{"compound": "the gas-phase dissociative ionization e⁻ + BS → B⁺ + S + 2 e⁻", "method": "r²SCAN-D4//ωB97X-D3(BJ)", "remark": "not checked against measurements", "thermochemical threshold E_th(0 K) [eV]": 14.87}